crystal, symmetry, case, method, remark, result
B1 magnesium oxide, -, "H–N complex (H_i–N_O), charge +1, spin 1/2, about Cs symmetry, nucleus: Mg with 1 H at 1.94 Å, 5 O at 1.96 to 2.14 Å and 1 N at 2.29 Å, 2.29 Å from the atom with the most spin, mean of 2 alike", HSE06, the isotropic part lacks core polarization, principal value of A(²⁵Mg) with the lowest magnitude 1.39 MHz; ²⁵Mg principal hyperfine coupling constant of intermediate magnitude 3.27 MHz; ²⁵Mg principal hyperfine coupling constant of largest magnitude 3.29 MHz
amorphous oxide of In and Ga in the atomic ratio 1:5, -, "Ga atom (bonded to 4 O; 3.68 Å from the defect) at interstitial H (charge -1; as H on metal; nearest metals Ga at 1.6 Å, Ga at 2.9 Å, In at 3.4 Å, In at 3.4 Å and Ga at 3.5 Å)", r2SCAN, "not checked against measurements; a learned potential made the glass; usually not the lowest form at this charge; without the cell's charged background, about 0.2 eV higher per unit of positive charge; with the core hole its sign may differ", initial-state Ga 1s core-level shift (CLS) from the mean Ga binding energy in the defect-free film 0.21 eV; initial-state Ga 1s core-level shift (CLS) from the same atom's binding energy in the pristine structure -0.07 eV
amorphous phase of In-Ga-Zn-O with 5:1:6 cation stoichiometry, -, "O atom (bonded to 2 In and 2 Zn; 3.95 Å from the defect) at an O vacancy (charge +2; the missing O was bonded to 3 In; nearest metals In at 2.1 Å, In at 2.3 Å, In at 2.4 Å, In at 3.0 Å and In at 3.2 Å)", HSE06 on r²SCAN geometries, such values missed their lab check; a learned potential made the glass, ¹⁷O NMR quadrupolar coupling parameter C_Q 6.30 MHz
substitutional gold on an hafnium site in a-Hf41Si11N48, -, mean over sites, PBEsol on r²SCAN geometries, not checked against measurements; a learned potential made the glass; some hops differ from the host atom's; sites were chosen for an easy hop of the host's atom, "defect-pair binding energy with a neighbouring V_Hf (positive: attractive, negative: repulsive) -0.39 eV"
"Ti-O scission by HO2⁻(aq) (no O-O scission in the anion, TiO2 modeled as the cluster Ti(OH)3-OTi(OH)3)", -, "3 further explicit waters, etchant at 1 mol/L, a path on which the metal first binds the new group", LC-ωPBE-D3(BJ)/SMD//B3LYP-D4, "this method missed its lab check; the metal has fewer neighbors than in many solids, so may react far more easily than its film; the metal may hold too few waters; ωB97M-V's barriers on metals are below measured ones; forms with a further bridge, which can be much lower, were left out", "free energy of activation ΔG_act (25 °C, max. rise from reactants or any prior minimum) 35.4 kJ mol⁻¹; lg(k/s⁻¹) per bond from Eyring theory at 25 °C and c(etchant) = 1 mol/L 6.6"
"germanium (100)-(2×1) whose dimers each hold one OH and one hydrogen, all OH on the same side of the row, after 3.1 OH per nm² are replaced by fluorine", -, 1.28 nm² cell, rev-vdW-DF2//r²SCAN+rVV10, r2SCAN+rVV10 missed its lab check on level shifts, "vacuum potential energy step change from the unmodified surface, relative to the deep-slab potential 0.98 eV"
hydroxylated (0001)-oriented α-Al2O3 slab with 5.1 singly coordinated and 5.1 bridging OH groups per nm², -, "C atom (bonded to H and 2 C) of intact adsorbed acetylacetone (enol), coverage 0.73 per nm²", HSE06 ΔSCF on r²SCAN+rVV10 geometries, a bond of the surface opens, "C 1s BE (vs. E_vac of the adsorbate-free surface, one-point calibration to experiment) 290.98 eV"
F⁻-mediated splitting of GeH2(SiH3)-SiH3 (SiGe model cluster) at its Ge–Si bond under aqueous conditions, -, "6 further explicit waters, etchant at 1 mol/L, direct path with no adduct", LC-ωPBE-D3(BJ)/SMD//B3LYP-D4, this method missed its lab check, "relative Gibbs energy of the pre-reactive complex (25 °C, separated reactants as zero) 16.1 kJ mol⁻¹; relative Gibbs free energy of INT1 vs. separated reactants (bond cleaved, new group bound to the central atom, 25 °C) 177.1 kJ mol⁻¹; ΔG(separated reactants → Int2) at 25 °C, with the bond cleaved and a new substituent on the central atom 171.6 kJ mol⁻¹; G(TS3, H transfer) − G(isolated reactants) at 25 °C 171.2 kJ mol⁻¹; Gibbs free energy change from the separated reactants to the product complex at 25 °C 48.7 kJ mol⁻¹"
amorphous oxide of In and Ga in the atomic ratio 3:1, -, "In atom (bonded to 6 O at 2.07 to 2.53 Å), defect-free, quenched sample 6", HSE06 on r²SCAN geometries, "such values missed their lab check, which had only other elements; a learned potential made the glass; the sign means little, as η is near 1", QCC C_Q for In-115 -183 MHz
"HfSSe (Se/Hf/S, bottom to top) atop monolayer HfSe2, AbC BaC stacking", -, "sites lettered from the bottom, anions in capitals, strained to a common lattice", rev-vdW-DF2 with spin-orbit coupling, not checked against measurements, E_v(Γ) vs. top-surface vacuum level -5.442 eV; contribution of layer 1 from the bottom to the valence band maximum 99 %; contribution of layer 2 from the bottom to the valence band maximum 1 %; M-point conduction-band minimum (CBM) measured from the upper-surface vacuum level -5.251 eV; layer 1 contribution to the CBM (layers counted from the bottom) 96 %; layer 2 contribution to the CBM (layers counted from the bottom) 4 %
tantalum disilicide, P6_222, vanadium substituting for Ta, RPBE on r²SCAN geometries, not checked against measurements, "V impurity formation energy, referenced to bulk V and bulk Ta 0.17 eV"
amorphous oxide of In and Ga in the atomic ratio 2:1, -, "Ga atom (neighbours O at 1.80, 1.84, 1.87 and 1.94 Å; nearest metal Ga at 2.80 Å; 3.7 Å from the defect) at interstitial H (charge +1; as a hydroxyl; nearest metals Ga at 2.5 Å, In at 2.7 Å, In at 2.8 Å, Ga at 3.1 Å and In at 3.1 Å)", LAK ΔSCF on r²SCAN geometries, "not checked against measurements; a learned potential made the glass; includes a lasting rearrangement of the glass; without the cell's charged background, about 0.2 eV higher per unit of positive charge", Ga 2p binding energy relative to the average for gallium in the defect-free film 0.06 eV